Computed values

α-cristobalite SiO2(101) with 4.9 single silanols per nm², etch step (*CH2)SiF2(CH3) + HF(g) + H2O(g) → *CH3 + H2O(g) + SiF3(CH3)(g) (HF breaking the last Si-C back bond, with H2O as the proton's relay), 1.63 nm² cell | r2SCAN+rVV10 | length of the new C-H bond in the product: 1.09 Å
bare Mo(110), reaction phenol → OPh* + H* (by O-H scission), 1.12 nm² cell | rev-vdW-DF2//r2SCAN+rVV10 (remark: not checked against measurements) | reaction energy (from the separated reactants to the adsorbed products, with the surface annealed): -3.79 eV
wurtzite AlN co-doped with Li (8.33% of cation sites) and Ta (8.33% of cation sites), fully relaxed Al$_{40}$Li$_{4}$Ta$_{4}$N$_{48}$ supercell, one special quasi-random structure | r2SCAN+rVV10 | density: 4.038 g/cm³ | effective polar phonon frequency (perpendicular to c): 624 cm-1 | effective polar phonon frequency (along c): 486 cm-1
otherwise H-covered Si(110), cell's unreacted Si-H bonds (8, held in place) around the step Si2H6(g) → SiH3* + SiH3* (at two bonded surface atoms (bare Ge and bare Ge)), 1.3 nm² cell | PBEsol Born charges (remark: not checked against measurements; rough, from few k-points) | summed infrared intensity of their stretches (before the step, field normal to the surface): 58 km/mol
bare Ru(0001), reaction Ru(chd)(CO)3 → C9H7O3Ru* + H* (by C-H scission; Ru(chd)(CO)3 = tricarbonyl(1,3-cyclohexadiene)ruthenium) at a full inhibitor layer of butanethiol (bound by BuSH → C4H9S* + ½ H2; 5.7 per nm²), less one molecule per cell,, 1.57 nm² cell, gas at 10 Pa | transition-state theory on optB88-vdW//r2SCAN+rVV10 (remark: not checked against measurements; an unconfirmed saddle; with estimated vibrations) | Arrhenius activation energy of the reaction from the adsorbed state (250 °C): 1.19 eV | log10 of the rate constant of the reaction from the adsorbed state in s⁻¹ (250 °C): -1.3 | log10 of the reaction probability per collision (250 °C): -14.1
amorphous phase of In-Ga-Zn-O with 4:1:1 cation stoichiometry, O atom (of those within 4 Å) whose 1s level changes most at an O vacancy (charge +2) | r2SCAN meta-GGA (remark: such values missed their lab check; a learned potential made the glass; some sites include a lasting rearrangement of the glass) | size of the quadrupole coupling C_Q of ¹⁷O (mean over 16 sites): 4.09 MHz | size of the quadrupole coupling C_Q of ¹⁷O (lowest of 16 sites): 1.89 MHz | size of the quadrupole coupling C_Q of ¹⁷O (highest of 16 sites): 6.35 MHz | scatter (1σ) of the size of the quadrupole coupling C_Q of ¹⁷O (over 16 sites): 1.31 MHz | size of the quadrupole coupling C_Q of ¹⁷O (mean over the 3 sites where it's bonded to 2 In and 1 Ga): 4.97 MHz | size of the quadrupole coupling C_Q of ¹⁷O (mean over the 3 sites where it's bonded to 2 In, 1 Ga and 1 Zn): 3.05 MHz
gaseous 1,5-cyclooctadiene (cod), C atom (bonded to 2 H and 2 C; one of 4 alike), isolated molecule | r2SCAN ΔSCF on r2SCAN+rVV10 geometries | core-level C 1s binding energy (from the vacuum level, calibrated to one measured line): 290.46 eV | core-level C 1s binding-energy shift (relative to C bonded to 4 H in gaseous CH4): -0.38 eV | initial-state part of the C 1s shift (relative to C bonded to 4 H in gaseous CH4): 0.55 eV | final-state (screening) part of the C 1s shift (relative to C bonded to 4 H in gaseous CH4): -0.93 eV
isolated neutral Al–Rb diatomic system, unrestricted formalism, lowest electronic state obtained | scalar-relativistic ωB97M-V (remark: unlike r2SCAN's) | net number of unpaired spins (0.25 Å apart): 0.00 | net number of unpaired spins (0.4 Å apart): 0.00 | net number of unpaired spins (0.6 Å apart): 2 | net number of unpaired spins (0.7 Å apart): 2 | net number of unpaired spins (0.8 Å apart): 2